First-principles data

[DFT (r2SCAN)] In₃Mg₂Sr in Cmcm, #63: formation energy per atom = -0.30 eV/atom
[hybrid DFT (HSE06)] Sn₂TlNa₂Cl₇ in Imm2, #44: calculated minimum direct band gap = 2.48 eV, calculated band gap with SOC = 2.35 eV, calculated Eg^dir (with SOC) = 2.35 eV